Simulation summary

According to HSE, the (11-20) surface of Ga1 In3 P1 Sb3 (space group R3m) (11.1 Å thick film) (remark: doubtful: it includes the strain energy of another functional's geometry) has an E<sub>surf</sub> of 0.42 J/m^2.
At the optB88-vdW level, the (11-20) surface of Cu2 Hf1 (space group P6/mmm) (10.6 Å thick film) (remark: doubtful: it includes the strain energy of another functional's geometry) shows an E<sub>surf</sub> of 2.09 J/m^2.
According to r2SCAN+SOC, the (11-20) surface of Ca4Ag2InGa (space group R-3m) (5.2 Å film) (remark: doubtful: it includes the strain energy of another functional's geometry) has an E<sub>surf</sub> of 0.66 J/m^2.
According to optPBE-vdW, the (100) surface of Sn1 Te5 (space group P2/m) (21.9 Å thick film) (remark: doubtful: it includes the strain energy of another functional's geometry) has an E<sub>surf</sub> of 0.39 J/m^2.
At the SG4 level, the (110) surface of Al5 Ir1 Ni2 Rh2 (space group P4/mmm) (8.3 Å thick film) (remark: doubtful: it includes the strain energy of another functional's geometry) shows an E<sub>surf</sub> of 2.01 J/m^2.
According to HISS, the (110) surface of half-Heusler YbPtSb (11.5 Å thick film) (remark: doubtful: it includes the strain energy of another functional's geometry) has an E<sub>surf</sub> of 0.74 J/m^2.
According to r²SCAN, the (010) surface of Be2 Te3 Zn1 (space group Cc) (12.2 Å thick film) has an E<sub>surf</sub> of 0.39 J/m^2.
According to r2SCAN+rVV10, the (010) surface of RhNi3Si2 (space group Pmc21) (13.8 Å film) has an E<sub>surf</sub> of 2.60 J/m^2.